First-principles data

With DFT (PBE), we obtain for a freestanding sheet of CrTe₂ a lattice constant a of 3.697 Å, a mean distance to the nearest neighbour of 2.704 Å and a height between the outermost atoms of 3.321 Å. With mBJ, we obtain for GeN₄Si₂ [P2₁/m, monoclinic] ((001) biaxial strain, ε = +1.6%) a calculated smallest direct gap of 4.716 eV.